First-principles data

[HSE] CsNaMg2P2 [P4mm]: calculated least direct gap = 1.89 eV, calculated band gap with spin-orbit coupling = 1.79 eV
[HSE] CdPbO3 [Pnma, orthorhombic]: calculated least direct gap = 0.80 eV, calculated band gap with spin-orbit coupling = 0.79 eV, calculated least direct gap with spin-orbit coupling = 0.79 eV
[r²SCAN] AuCuO2 [C2/m, monoclinic]: states at the Fermi level per eV per atom of its element (Cu 3d) = 0.60, states at the Fermi level per eV per atom of its element (Au 5d) = 0.27, states at the Fermi level per eV per atom of its element (O 2p) = 0.42
[r2SCAN+U+rVV10] BaAgMnCl6 [P-31c]: resistivity times mean free path along worst axis = 111 ×10⁻¹⁶ Ω m², spin polarisation of current = 100 %
[r²SCAN] Zr3Y4O12 [P1, triclinic]: electrons per atom (filled shells, Y 4d) = 1.2, band centre from the valence band top (filled shells, Y 4d) = -2.26 eV, electrons per atom (filled shells, Zr 4d) = 1.7, band centre from the valence band top (filled shells, Zr 4d) = -2.75 eV, electrons per atom (filled shells, O 2p) = 4.9, band centre from the valence band top (filled shells, O 2p) = -1.69 eV
[r²SCAN] Mg2Sr11Si10 [C2/m, monoclinic]: elastic constant (C44) = 36.2 GPa, elastic constant (C55) = 35.5 GPa, elastic constant (C66) = 37.5 GPa, elastic constant (C15) = 7.9 GPa, elastic constant (C25) = -1.6 GPa, elastic constant (C35) = 1.7 GPa
[r²SCAN] Sc2ZrIr3 [Cmmm]: states at the Fermi level = 0.34 per eV per atom
[r²SCAN] AlCuSr2 [Amm2, orthorhombic]: nearest neighbours (Cu–Al) = 2.43 Å, nearest neighbours (Sr–Al) = 3.27 Å, nearest neighbours (Sr–Cu) = 3.29 Å